## slab model of the orthorhombic Pca21 HfO$_{2}$ (111) surface (free-standing, 5 cation layers), polar axis c, with 1 × (O replaced by N on the positive face and O replaced by F on the negative face) per 45 Å² cell
r²SCAN+rVV10 results
remark: not checked against measurements
surface stress f$_{xx}$ (x along the 7.11 Å cell edge, tensile > 0): 3.98 N/m
surface stress f$_{⊥}$ (perpendicular to the 7.11 Å cell edge, positive for tension): 3.74 N/m
surface shear stress magnitude along the 7.11 Å cell vector: 0.21 N/m